* organosilicate glass (SiCOH) in porous form (methyl:Si = 2:3, cell formula Si27C18O45H54), reaction Si-CH3 + CH3OH → Si-OCH3 + CH4 of one molecule with one Si-CH3 bond, at the bond with the most stable TS found: PBE0-D3(BJ) on r2SCAN+rVV10 geometries (remark: barely checked against measurements; the glass is a bond-switching model; probably about 0.2 eV too low, to judge by coupled cluster on molecules) activation barrier (from the molecule's lowest state beside the bond) 2.16 eV
* hydroxylated α-cristobalite SiO2(101) (single silanols, 4.9 OH/nm²), reaction O-SiMe2Cl* + H2O → O-SiMe2(OH)* + HCl (co-reactant's ligand exchange; following O-H* + SiMe2Cl2 → O-SiMe2Cl* + HCl; the grafted Si is bonded to one O of the surface), 1.63 nm² supercell: RPBE//r2SCAN+rVV10 (remark: r2SCAN+rVV10 missed its lab check on barriers; a higher saddle may lie on the way) activation barrier (from the adsorbed state) 1.26 eV, transition-state energy (relative to the separated reactants) 0.92 eV, reverse barrier (from the adsorbed products) 1.11 eV
* otherwise clean Si(001)-2×1, reaction F* + H* → HF(g) (recombinative desorption) at the two atoms of one dimer (Si-F and Si-H), 2.36 nm² cell: RPBE//r2SCAN+rVV10 (remark: r2SCAN+rVV10 missed its lab check on barriers; a lower path may exist; no saddle was found) activation barrier 2.53 eV
* α-AlF3(01-12) at its sixfold-coordinated site, ligand transfer F* + B(CH3)3 → CH3* + BF(CH3)2, which hands CH3 to a top Al atom (originally bonded to 6 F), 1.92 nm² surface cell: ωB97M-V//r2SCAN+rVV10 (remark: r2SCAN+rVV10 missed its lab check on barriers; a higher saddle may lie on the way; the saddle may be that of another motion) activation barrier (from the adsorbed state) 0.92 eV, transition-state energy (relative to the separated reactants) 0.21 eV, reverse barrier (from the adsorbed products) 1.07 eV
* clean AlN(11-20), reaction PH3(g) → PH2* + H* (dissociative adsorption; PH2 goes to the Al atom and H to the N atom) at two bonded surface atoms (bare Al and bare N), 1.07 nm² cell: r2SCAN+rVV10 (remark: this method missed its lab check on barriers) activation barrier (from the adsorbed state) 1.18 eV, transition-state energy (relative to the separated reactants) 0.13 eV, reverse barrier 1.50 eV
* InGaZnO4 with an amorphous structure, reaction Ga-O + H2O → Ga-OH + H-O of one molecule with one Ga-O bond, representative 1.87 Å Ga–O bond, attacked Ga with 5 O neighbours, leaving O with 1 Ga, 2 Zn, 1 In at 103°, 106°, 131° to the bond: PBE0-D3(BJ) on r2SCAN+rVV10 geometries (remark: barely checked against measurements; a learned potential made the glass; other bonds change too; probably about 0.2 eV too low, to judge by coupled cluster on molecules; the search is unsure in glasses with a metal; includes the molecule's move from another atom, where it may react more easily; the attacked bond doesn't fully break) activation barrier (from the molecule's lowest state beside the bond) 1.14 eV
* otherwise bare β2(2×4)-reconstructed GaAs(001) surface, reaction Al(CH3)2* → AlCH3* + CH3* (decomposition of an adsorbed fragment; the group's CH3 moves to a surface Ga atom that is two bonds from its site, and its Al atom bonds to a surface As atom that is bonded to its site) at a threefold atom at the trench's edge and the dimer atom that it bears (Ga-CH3 and As-Al(CH3)2), 2.55 nm² surface cell: ωB97M-V//r2SCAN+rVV10 (remark: r2SCAN+rVV10 missed its lab check on barriers; the surface rearranged as it relaxed) activation barrier 1.09 eV, reverse barrier 0.54 eV
* (0001)-oriented beta-Si3N4 with surface concentrations of 6.0 NH2/nm2 and 6.0 NH/nm2, reaction N-Zr(C5H5)(NH2)(NMe2)* + NH3 → N-Zr(C5H5)(NH2)2* + HNMe2 (co-reactant's ligand exchange; following N-H* + ZrCp(NMe2)3 → N-Zr(C5H5)(NMe2)2* + HNMe2 and then N-Zr(C5H5)(NMe2)2* + NH3 → N-Zr(C5H5)(NH2)(NMe2)* + HNMe2; the grafted Zr is bonded to one NH of the surface), 1.50 nm² supercell: rev-vdW-DF2//r2SCAN+rVV10 (remark: r2SCAN+rVV10 missed its lab check on barriers) activation barrier (from the adsorbed state) 0.95 eV, transition-state energy (relative to the separated reactants) 0.58 eV, reverse barrier (from the adsorbed products) 0.40 eV
* clean GaAs(110), reaction Ga(CH3)3(g) → Ga(CH3)2* + CH3* (dissociative adsorption; Ga(CH3)2 goes to the Bi atom and CH3 to the Ga atom) at two bonded surface atoms (bare Ga and bare Bi), 1.35 nm² cell: r2SCAN+rVV10 (remark: this method missed its lab check on barriers; a barrierless path may exist) activation barrier (from the adsorbed state) 0.19 eV, transition-state energy (relative to the separated reactants) -0.41 eV, reverse barrier 0.70 eV, overall barrier (largest rise from any state to a later one) 0.19 eV
* Ge(111), with one H on each top Ge atom, etch step (*Ge)GeHCl2 → *GeH + GeCl2(g) (GeCl2 leaving), 1.25 nm² cell: RPBE//r2SCAN+rVV10 (remark: r2SCAN+rVV10 missed its lab check on barriers) activation barrier 1.44 eV
* Si2N2O (amorphous, surface groups per nm²: 1.7 NH2, 3.4 OH, 3.4 NH), etch step (*N)(*O)2Si(OH) + H2O(g) → (*N)(*O)Si(OH)2 + *OH (H2O breaking the Si-O back bond, with a neighbouring group of the surface as the proton's relay), reacting Si initially has nearest neighbors O at 1.62, 1.63 and 1.63 Å and N at 1.71 Å and loses its bond to the one at 1.63 Å, 1.18 nm² cell: rev-vdW-DF2//r2SCAN+rVV10 (remark: r2SCAN+rVV10 missed its lab check on barriers; a lower path may exist; its edge-sharing tetrahedra may be unusually reactive; one patch of a glass that a learned potential made; one site of one small amorphous model; the surface is metastable, as it has a lower form) activation barrier (from the adsorbed state) 2.48 eV, transition-state energy (relative to the separated reactants) 1.54 eV, reverse barrier 1.45 eV
* amorphous-state AlOF, ligand transfer F* + SiHCl(CH3)2 → H* + SiFCl(CH3)2, which hands H to a top Al atom (originally bonded to 4 F and 2 O), 1.39 nm² surface cell: HSE06-D3(BJ)//r2SCAN+rVV10 (remark: r2SCAN+rVV10 missed its lab check on barriers; a lower path may exist; one site of one small amorphous model; the barrier may be largely the molecule's release from another site; the starting site has a lower form) activation barrier (from the adsorbed state) 1.86 eV, transition-state energy (relative to the separated reactants) 0.93 eV, reverse barrier (from the adsorbed products) 0.33 eV
* CuCl(110) surface, ligand transfer Cl* + Hacnac → acnac* + HCl (acnac = 4-iminopent-2-en-2-olate), which hands acnac to a top Cu atom (originally bonded to 3 Cl), 1.60 nm² surface cell: rev-vdW-DF2//r2SCAN+rVV10 (remark: r2SCAN+rVV10 missed its lab check on barriers; no saddle was found; other bonds change too; the product has a lower form; the whole slab distorted, so it may not be the real surface) activation barrier (from the adsorbed state) 2.28 eV
* (100) crystal face of the δ form of ZnCl2, ligand transfer Cl* + Hacac → acac* + HCl, which hands acac to a top Zn atom (originally bonded to 4 Cl), 1.82 nm² surface cell: ωB97M-V//r2SCAN+rVV10 (remark: r2SCAN+rVV10 missed its lab check on barriers; a lower path may exist) activation barrier (from the adsorbed state) 1.58 eV, transition-state energy (relative to the separated reactants) 0.76 eV, reverse barrier (from the adsorbed products) 0.38 eV
* mixed-dimer (2×4) reconstruction of otherwise bare InP(001), reaction C(CH3)3* → H* + CH2C(CH3)2(g) (β-hydride elimination; the group's β H atom goes to a surface P atom that is bonded to its site) at the two atoms of one dimer (In-C(CH3)3 and bare P), 2.77 nm² surface cell: HSE06-D3(BJ)//r2SCAN+rVV10 (remark: not checked against measurements) activation barrier 1.21 eV, reverse barrier (from the adsorbed products) 1.36 eV
* bare (10-10) surface of wurtzite ZnO, reaction AlMe2(OiPr) → AlMe(OiPr)* + Me* (dissociative adsorption), 1.34 nm² surface cell: rev-vdW-DF2//r2SCAN+rVV10 (remark: r2SCAN+rVV10 missed its lab check on barriers) activation barrier (from the adsorbed state) 0.16 eV, transition-state energy (relative to the separated reactants) -2.64 eV, reverse barrier 0.66 eV
* diamond(100)-(2×1), with one F on each dimer atom, etch step (*C)2(*CF)CF + HF(g) → (*C)(*CF)CF2 + *CH (HF breaking the C-C back bond), 1.01 nm² surface cell: r2SCAN+rVV10 (remark: this method missed its lab check on barriers) activation barrier (from the adsorbed state) 6.81 eV, transition-state energy (relative to the separated reactants) 6.69 eV, reverse barrier 2.19 eV, overall barrier (largest rise from any state to a later one) 6.81 eV
* bare Ta(110), reaction Me* → CH2* + H* (ligand's decomposition on a metal; following CH4 → Me* + H), 1.23 nm² cell: RPBE//r2SCAN+rVV10 activation barrier 0.44 eV, reverse barrier 0.98 eV
* fluorinated bixbyite In2O3(111), with 3.4 F per nm², ligand transfer F* + Zn(CH3)2 → CH3* + ZnF(CH3), which hands CH3 to a top In atom (originally bonded to 3 O and 3 F), 1.78 nm² cell: r2SCAN+rVV10 (remark: this method missed its lab check on barriers; a higher saddle may lie on the way; the barrier may be largely the molecule's release from another site; the reagent may bind far more strongly at the surface's O) activation barrier (from the adsorbed state) 1.13 eV, overall barrier (largest rise from any state to a later one, desorption included) 1.86 eV
* W(110) with 0.9 Cl per nm² on its terrace, etch step *WO2Cl + *Cl → WO2Cl2(g) (the W is an adatom, and takes Cl from the terrace), 1.13 nm² cell: rev-vdW-DF2//r2SCAN+rVV10 (remark: not checked against measurements; a higher saddle may lie on the way) activation barrier 0.81 eV
* fluorine-terminated m-ZrO2(-111) with a F surface density of 18.0 nm⁻², ligand transfer F* + SnCl4 → Cl* + SnFCl3, which hands Cl to a top Zr atom (originally bonded to 5 F and 3 O), 1.33 nm² surface cell: HSE06-D3(BJ)//r2SCAN+rVV10 (remark: r2SCAN+rVV10 missed its lab check on barriers; a higher saddle may lie on the way; the saddle may be that of another motion; the starting site has a lower form; the surface is metastable, as it has a lower form) activation barrier (from the adsorbed state) 0.73 eV, transition-state energy (relative to the separated reactants) 0.03 eV, reverse barrier (from the adsorbed products) 0.05 eV
* TiN(111), with a full layer of NH in the places of the next N, reaction N-H* + SiH(NMe2)3 → N-SiH(NMe2)2* + HNMe2 (first ligand exchange), 0.93 nm² cell: RPBE//r2SCAN+rVV10 (remark: r2SCAN+rVV10 missed its lab check on barriers) activation barrier (from the adsorbed state) 2.66 eV, transition-state energy (relative to the separated reactants) 3.07 eV, reverse barrier (from the adsorbed products) 2.18 eV, overall barrier (largest rise from any state to a later one, desorption included) 3.07 eV
* fluorinated α-Al2O3(0001), with 15.3 F per nm², ligand transfer F* + GaCl3 → Cl* + GaFCl2, which hands Cl to a top Al atom (originally bonded to 3 O and 3 F), 1.37 nm² cell: HSE06-D3(BJ)//r2SCAN+rVV10 (remark: r2SCAN+rVV10 missed its lab check on barriers; a surface atom is also pulled from its site) activation barrier (from the adsorbed state) 2.25 eV, transition-state energy (relative to the separated reactants) 1.74 eV, reverse barrier (from the adsorbed products) 0.15 eV
* otherwise adsorbate-free Si(001)-(2×1) slab containing rebonded SB steps, reaction Br* + H* → HBr(g) (recombinative desorption) at the two atoms of the upper terrace's last dimer (Si-Br and Ge-H), 4.73 nm² surface cell: RPBE//r2SCAN+rVV10 (remark: r2SCAN+rVV10 missed its lab check on barriers; a structure isn't fully relaxed; no saddle was found; other bonds change too; the steps were kept buckled, though a level form with spins is lower in some methods) activation barrier 1.84 eV, overall barrier (largest rise from any state to a later one, desorption included) 2.07 eV